We ran G0W0@r²SCAN (with r²SCAN's spin-orbit coupling added) on Ga2Si2O7 [P21/c] and found that its theoretical G0W0+SOC direct band gap is 7.20 eV and its theoretical minimum direct gap minus fundamental gap from G0W0 with spin-orbit coupling is 0.10 eV.
When the KHTeOF4 (11-1) surface [P21] is calculated with r²SCAN+rVV10, the surface energy is 0.2 J/m2.
We ran DFT (r2SCAN) on θ-tantalum mononitride and found that its crystal density is 15.03 g/cm3, its signed distance to the hull of all other phases (positive above) is 20 meV/atom, its atomization energy per atom is 7.67 eV per atom and its density of states at the Fermi level is 0.03 per eV per atom. As measured, TaN (hexagonal, P-62m) has a cohesive energy of 7.8 eV per atom (atomization enthalpy at 298 K, thermochemical cycle). As measured, TaN (ε, hexagonal, P-62m) has a density of 13800 kg/m³.
When the HfTi3 (20-21) surface [P6/mmm] is calculated with r²SCAN+rVV10, the work function Φ is 4.1 eV.
When K3InP2 [Ibam] is calculated with DFT (r2SCAN), the formation energy E_f of the most favorable swap defect between two different elements is 2.05 eV.
We ran DFT (r2SCAN) on the Ni3Ga (111) surface [Pm-3m] (slab: large) and found that its E_ad of H using r²SCAN is -0.83 eV, its r²SCAN adsorption energy of CO is -2.152 eV and its atomic hydrogen adsorption energy minus CO adsorption energy from the r²SCAN meta-GGA is 1.32 eV.
When tausonite (STO) is calculated with the study of doping limits (r²SCAN, against HSE06's band edges), the p-type dopability limit above the valence band edge is 1.09 eV.
We ran hybrid DFT (HSE06) on Ca2ZnF6 [P-31m] and found that its theoretical smallest direct gap is 8.39 eV.
We ran r²SCAN+rVV10 on the K2GeTe4 (100) surface [P21/c] and found that its VBM depth below vacuum is 4.7 eV.
We ran r²SCAN+rVV10 on the monocalcium aluminate (311) surface [Fd-3m] (remark: may be polar) and found that its surface energy is 1.6 J/m2.
We ran DFT (r2SCAN) on Mg2Ir5GeB2 [P4/mbm] and found that its E_f is -0.6 eV per atom.
We ran DFT (r2SCAN) on YAlSe3 [P21/c] and found that its modulus of rigidity (G) is 20 GPa and its E-modulus is 52 GPa.